Computed values

YWN2 (Pnma), (001) surface plane, 10.4 Å thick film | vdW-DF (remark: doubtful: it includes the strain energy of another functional's geometry) | E_surf: 2.2 J/m²
Nb4Pt (C2/m), (001) surface plane, 8.2 Å thick film | PET-OMat-S (machine-learned potential) | E_surf: 2.1 J/m²